Within r2SCAN meta-GGA, Bi at the Cu Σ11 (332) symmetric tilt GB with [1-10] tilt axis (fcc) (solute on the Cu site 0.7 Å away from the interface plane, boundary area of 1.20 nm² per solute atom) (remark: this method missed its lab check) is found to have a segregation energy relative to a substitutional site in bulk Cu (negative = favorable segregation) of -0.70 eV.
Within r2SCAN meta-GGA, Be at the Cu(111)/β-Si<sub>3</sub>N<sub>4</sub>(0001) coincidence interface (substitutional at the most loosely packed Cu site, 0.50 nm² per solute, 9:1 supercell matching, rotation 0°, in-plane strain in Si<sub>3</sub>N<sub>4</sub> of -0.3% and -0.3%) (remark: not checked against measurements; an idealized interface, with no sites tried inside the Si3N4) is found to have a segregation energy relative to a substitutional site in bulk Cu (negative = favorable segregation) of 0.02 eV.
Within DFT (PBEsol), Re at the coincidence interface of Cu(111) with cubic (3C) SiC(111) terminated by Si (A = 0.72 nm² per solute, coincidence lattice of 13:9 surface meshes, azimuthal rotation 13.9°, SiC strained by -1.4% and -1.4%) (remark: not checked against measurements; an idealized interface, with no sites tried inside the SiC) is found to have a segregation energy at the most stable site, relative to a substitutional site in bulk Cu (negative = favorable segregation) of -1.11 eV.
Mo at the coincidence interface of Cu(111) with Ti-terminated TiN(111) (one solute atom per 0.66 nm², matched at 4:3 surface cells, rotated by 30°, TiN strained by -2.4% and -2.4%) was studied in RPBE (remark: not checked against measurements; an idealized interface, with no sites tried inside the TiN), where its segregation energy at the most stable site, relative to a substitutional site in bulk Cu (negative = favorable segregation) equals -0.91 eV.
Within r2SCAN meta-GGA, Zr at the Ta-terminated Cu(111)/B1-TaN(111) coincidence interface (substitutional on Cu (3.2 Å from the interface plane, one solute per 0.72 nm²), 13:9 commensurate cells, misorientation 13.9°, TaN strains -2.3% and -2.3%) (remark: not checked against measurements; an idealized interface, with no sites tried inside the TaN; the partner has distorted) is found to have a segregation energy relative to a substitutional site in bulk Cu (negative = favorable segregation) of -0.33 eV.